We ran DFT (r2SCAN) on Br$_{\mathrm{i}}$ diffusion in IrSi (Pnma) (minimum-energy state with Br replacing and expelling an Si atom, at the highest saddle for diffusion within the (001) plane, 3 Ir and 3 Si around Br, displaced host Si) and found that its energy ħω of the lower of the two Br modes transverse to the diffusion path (frozen lattice) is 25 meV and its upper local-mode energy ħω_⊥ of bromine transverse to the path (frozen host) is 41 meV.